Computed values

compound & symmetry & method & result \\
\hline
monoclinic SrGe2F6 & C2/m & r²SCAN+rVV10 shifted to the HSE06 gap & refractive index at long wavelengths 1.64; electronic permittivity 2.68; refractive index at 589 nm 1.67; birefringence at long wavelengths 0.145; birefringence at 589 nm 0.174; Abbe number 30 \\
CsRbCN2 & Cm & r²SCAN shifted to the HSE06 gap & refractive index at long wavelengths 1.75; electronic permittivity 3.06; refractive index at 589 nm 1.79; birefringence at long wavelengths 0.361; birefringence at 589 nm 0.403; Abbe number 28 \\
Al(OH)2At·2H2O & C2/c & r²SCAN shifted to the HSE06 gap + SOC & refractive index at long wavelengths 1.74; electronic permittivity 3.01; refractive index at 589 nm 1.78; birefringence at long wavelengths 0.066; birefringence at 589 nm 0.070; Abbe number 24 \\
BaRuTaO6 & P312 & r²SCAN shifted to the HSE06 gap & refractive index at long wavelengths 2.12; electronic permittivity 4.49; refractive index at 589 nm 2.22; birefringence at long wavelengths 0.172; birefringence at 589 nm 0.231; Abbe number 12 \\
triclinic Mn2NaH2Si3BO11 & P-1 & r²SCAN+U shifted to the HSE06 gap & refractive index at long wavelengths 1.63; electronic permittivity 2.65; refractive index at 589 nm 1.64; birefringence at long wavelengths 0.016; birefringence at 589 nm 0.016; Abbe number 67 \\
orthorhombic Cs5AsS4Br2 & Amm2 & r²SCAN+rVV10 shifted to the HSE06 gap & refractive index at long wavelengths 1.78; electronic permittivity 3.18; refractive index at 589 nm 1.83; birefringence at long wavelengths 0.017; birefringence at 589 nm 0.018; Abbe number 24 \\
monoclinic KCoS2O8 & C2/m & r²SCAN+U shifted to the HSE06 gap & refractive index at long wavelengths 1.80; electronic permittivity 3.26; refractive index at 589 nm 1.97; birefringence at long wavelengths 0.084; birefringence at 589 nm 0.149; onset of direct absorption at 1 per μm 2.56 eV \\
SiICl2 & C2/m & r²SCAN+rVV10 shifted to the HSE06 gap & refractive index at long wavelengths 1.81; electronic permittivity 3.26; refractive index at 589 nm 1.85; birefringence at long wavelengths 0.206; birefringence at 589 nm 0.235; Abbe number 27 \\
orthorhombic AgYCaSe3 & Cmcm & r²SCAN shifted to the HSE06 gap & refractive index at long wavelengths 2.61; electronic permittivity 6.82; refractive index at 589 nm 2.84; birefringence at long wavelengths 0.037; birefringence at 589 nm 0.049; onset of direct absorption at 1 per μm 2.48 eV \\
orthorhombic GaBi3Se6 & Cmc21 & r²SCAN+rVV10 shifted to the HSE06 gap & refractive index at long wavelengths 3.72; electronic permittivity 13.9; refractive index at 589 nm 5.13; birefringence at long wavelengths 0.184; birefringence at 589 nm 0.456; onset of direct absorption at 1 per μm 1.80 eV \\
tetragonal ScSO4Cl & P4/nmm & r²SCAN shifted to the HSE06 gap & refractive index at long wavelengths 1.72; electronic permittivity 2.95; refractive index at 589 nm 1.74; birefringence at long wavelengths 0.093; birefringence at 589 nm 0.104; Abbe number 42 \\
triclinic Ba3Nb2O18P4 & P-1 & r²SCAN shifted to the HSE06 gap & refractive index at long wavelengths 1.74; electronic permittivity 3.01; refractive index at 589 nm 1.76; birefringence at long wavelengths 0.058; birefringence at 589 nm 0.059; Abbe number 42 \\